Calculations on the removal of CO from gaseous YCl₃(CO) to leave YCl₃ with B2GP-PLYP-D3(BJ)//ωB97X-D3(BJ) (remark: not checked against measurements) yield a dissociation energy at 0 K of 0.66 eV.
With binary-encounter-Bethe (BEB) theory on Hartree-Fock orbitals with an ωB97M-V threshold, we obtain for gaseous Ni(PF3) (name: (trifluorophosphine)nickel) (remark: not checked against measurements; its ionization threshold is unsure; Hartree-Fock's electronic state may differ from DFT's) an electron collisional ionisation rate coefficient in a Maxwellian plasma with kT_e = 2 eV of 2.7e-16 m³/s, an electron collisional ionisation rate coefficient in a Maxwellian plasma with kT_e = 3 eV of 1.7e-15 m³/s, an electron collisional ionisation rate coefficient in a Maxwellian plasma with kT_e = 5 eV of 9.2e-15 m³/s and an electron collisional ionisation rate coefficient in a Maxwellian plasma with kT_e = 10 eV of 4.8e-14 m³/s.
With PBEsol ΔSCF on r2SCAN+rVV10 geometries, we obtain for a surface O atom (bonded to H and 2 Al, and to Hf of the adsorbate; donating 2 H bonds to O; 0.1 Å above the adsorbate-free surface's top heavy atom; one of 2 alike) beside the adsorbed product of the step O-H* + Hf(NEt2)4 → O-Hf(NEt2)3* + HNEt2 on hydroxylated α-Al₂O₃(0001) (15.3 bridging OH/nm²) (coverage 0.73 per nm²) (remark: its lab check passed, but had no case like this; the product may have lower forms) an O 1s core-level binding energy (CLBE, from the surface's pre-adsorption vacuum level, aligned to one measured peak) of 535.65 eV and a ΔBE(O 1s) vs. the substrate peak of 1.31 eV.
Calculations on an intermediate of the gas-phase ligand exchange NbF5 + AlCl3 → NbClF4 + AlCl2F (singlet, with both the old and the new bonds) with PW6B95-D3(BJ)//ωB97X-D3(BJ) (remark: not checked against measurements) yield a H(298 K) − ΣH(free reactants, 298 K) of -118.1 kJ/mol.
With HSE06, we obtain for a Mo interstitial defect (Moᵢ) in diamond cubic Si (charge +1, spin 1/2, about C3v symmetry, nucleus: Si with 4 Si at 2.35 to 2.36 Å, 4.52 Å from the atom with the most spin, mean of 3 alike) (remark: sensitive to the k-mesh; the isotropic part lacks core polarization) a smallest-magnitude principal value of the ²⁹Si hyperfine tensor of -5.04 MHz, a middle principal silicon-29 HFC value by magnitude of -5.07 MHz and a ²⁹Si HF tensor principal value Aii (largest in magnitude) of -5.95 MHz.
With binary-encounter-Bethe (BEB) theory on Hartree-Fock orbitals with an ωB97M-V threshold, we obtain for gaseous Co(OH) (name: hydroxocobalt) (remark: not checked against measurements; its ionization threshold is unsure; Hartree-Fock's electronic state may differ from DFT's; spin-contaminated) a total ionisation cross section σ_ion for 10 eV electrons of 0.327 Å², a total ionisation cross section σ_ion for 12 eV electrons of 0.642 Å², a total ionisation cross section σ_ion for 15 eV electrons of 1.27 Å², a total ionisation cross section σ_ion for 20 eV electrons of 2.25 Å², a total ionisation cross section σ_ion for 30 eV electrons of 3.63 Å² and a total ionisation cross section σ_ion for 50 eV electrons of 4.77 Å².
With r2SCAN-D4//ωB97X-D3(BJ), we obtain for the gas-phase abstraction Ru(chd)(CO)3 + Cl → Ru(cyclo[CH2CHCHCHCHCH])(CO)3 + HCl (chd: 1,3-cyclohexadiene) (remark: the same calculation in ωB97M-V missed its lab check on transition metals' reaction enthalpies) a H(products) − H(reactants) at 298 K of -82.9 kJ/mol.
With HSE06 on r2SCAN geometries, we obtain for an O atom (bonded to 1 Ga and 2 Zn at 1.87 to 1.93 Å) in amorphous InGaZnO₄ quenched at 270 K/ps (defect-free, quenched sample 8) (remark: such values missed their lab check; a learned potential made the glass) a nuclear quadrupole coupling constant C_Q of ¹⁷O of 4.34 MHz.
Calculations on RhScSi₂ in Pnma (r2SCAN structure, axes b < a < c) with r2SCAN + SOC yield a mean Fermi velocity vF of 4.91 ×10⁵ m/s.
Calculations on the MoOCl⁺ + NH₂ dissociation channel of isolated MoOCl(NH₂)⁺ with ωB97M-V//ωB97X-D3(BJ) (remark: not checked against measurements) yield a reaction energy for dissociation at 0 K of 3.83 eV.
Calculations on the elementary step SiF₂I* → SiF₂* + I* at the Ni/Si-terminated (111) surface of NiSi with r2SCAN+rVV10//rev-vdW-DF2 (remark: not checked against measurements) yield a surface reaction energy ΔE, each adsorbate in its own cell of -0.59 eV.
Calculations on CH₃CHCH₂* dissociation to CH₃CCH₂* + H* at the (110) surface of molybdenum with harmonic transition-state theory on RPBE//rev-vdW-DF2 yield a log10 k_fwd (s⁻¹) at 200 °C of 8.8, a log10 k_fwd (s⁻¹) at 300 °C of 9.6, a log10 k_fwd (s⁻¹) at 400 °C of 10.2, a 300 °C reverse rate constant per site at unit coverages, log10(k/s⁻¹) of 5.0 and a log10 γ at 300 °C, γ = reaction probability per gas-surface collision of -1.7.
Calculations on Sc substituting for Ga at the I2 intrinsic stacking fault on (0001) in GaN in P6₃mc (charge 0) with r2SCAN yield a Bader charge of Sc at the site nearest the fault plane of 1.89 e, a nearest-neighbor distance of Sc on the site nearest the fault plane of 2.054 Å, a Q_Bader(Sc), far from the fault of 1.90 e, a nearest-neighbor distance of Sc far from the fault of 2.055 Å and a relaxation volume at a bulk-like site far from the fault plane of 5.7 Å3.
Calculations on a 5-layer stack of BN in Ab Ca Bc Ca Ac stacking (sites lettered from the bottom, anions in capitals) with optB86b-vdW (remark: not checked against measurements) yield a lattice constant (fixed at the monolayer value) of 2.510 Å, an interlayer binding energy per interface of 25.49 meV/Å², an electrostatic potential offset between vacuum plateaus (top minus bottom) of -141.7 mV and an out-of-plane 2D polarization (positive upward) of -1.255 pC/m.
With DD-r2SCAN + one-dimensional multiphonon theory with HSE06 coupling, we obtain for a Br-on-O substitution (BrO) in low quartz (O₂Si) (net spin 0 μB at charge +1 and 1 μB at charge 0) (remark: one vibration describes it poorly; from an extrapolated curve; other routes probably dominate; near or past the s-wave limit, so it only shows fast capture; such values missed their lab check badly, and real capture can be far faster) an electron capture cross-section σn at 300 K via direct multiphonon emission, defect charge q = +1 before capture of 2.3e-13 cm².
With rev-vdW-DF2, we obtain for the reaction Ti(CH3)2(Cp)* → Ti(CH3)2* + (Cp)* on Si-terminated C54-TiSi2(111) (remark: this method missed its lab check; the path may rise further; only an estimate, as no saddle converged) a forward barrier Ea,fwd, referenced to the adsorbed reactant of 1.10 eV.